Computed values

Calculations on Mn4Fe3Ni [P-4m2] with MEAM (force field) yield a lowest zone-center optical phonon frequency (negative if imaginary) of 100.4 cm⁻¹.
With GGA-PBEsol, we obtain for Be4HgTe5 [I-4m2] a lowest zone-center optical phonon frequency (negative if imaginary) of 28.16 cm⁻¹, an onset of the high-absorption region (α ≥ 10/μm) of 2.065 eV, a R(589 nm) of 33.03 %, a real part of the complex refractive index at 589 nm of 3.619, an optical extinction coefficient at a wavelength of 589 nm of 0.530 and a real part of the complex refractive index at 193 nm of 1.244.
Calculations on MgZn5S3Te3 [P3m1] with MACE-MPA-0 (machine-learned potential) yield a lowest zone-center optical phonon frequency (negative if imaginary) of 19.98 cm⁻¹.
With HSE, we obtain for CuCo2Al3 [I4/mmm] a lowest zone-center optical phonon frequency (negative if imaginary) of 142.5 cm⁻¹.